1. In2Se5, isolated sheet: PBEsol VBM depth below vacuum 5.4 eV
2. HgTiN2 (P3m1), (11-20) surface, 6.9 Å film: HSE06 VBM depth below vacuum 5.2 eV
3. InBP2(11-20) surface (R3m), 3.6 Å thin film: PBE computed band gap 1.2 eV
4. ordered InSe0.25S0.75 (Pm-3m): r2SCAN (remark: doubtful: the cell and its end members may not have kept one structure) energy relative to the composition-weighted average of InSe and InS in their Fm-3m forms 7.541 meV atom⁻¹